Calculated properties

CaCoNiSi2 (I-4m2) by r²SCAN → mass density 4.72 g/cc, energy above the convex hull of competing phases 0 meV/atom, cohesive energy of the solid 4.75 eV/atom, D(EF) 0.44 per eV per atom
CuVSb2S6 (P1) by r2SCAN+rVV10 → mass density 3.97 g/cc, energy above the convex hull of competing phases 130 meV/atom, cohesive energy of the solid 3.74 eV/atom
NaGaH3 (P2_1/c) by r²SCAN → mass density 2.24 g/cc, energy above the convex hull of competing phases 8 meV/atom, cohesive energy of the solid 2.36 eV/atom
Bi2Po3 (R-3m) by vdW-DF-cx → mass density 9.64 g/cc, energy above the convex hull of competing phases -28 meV/atom, D(EF) 0.01 per eV per atom
KCoN (P2_1/c) by r²SCAN → mass density 3.36 g/cc, cohesive energy of the solid 3.51 eV/atom
ZrCl4 (P2/c) by optB86b-vdW → mass density 2.84 g/cc, energy above the convex hull of competing phases -398 meV/atom; vs lab value: density = 2.8 g/cm³ (monoclinic)
ordered Sc3.5In1.5N (I4/mmm) by r²SCAN → mass density 4.89 g/cc, energy above the convex hull of competing phases 62 meV/atom, cohesive energy of the solid 4.84 eV/atom, D(EF) 0.18 per eV per atom
Sc2Ni3Ge5 (Cmc2_1) by r²SCAN → mass density 6.91 g/cc, energy above the convex hull of competing phases 55 meV/atom, cohesive energy of the solid 4.66 eV/atom, D(EF) 0.34 per eV per atom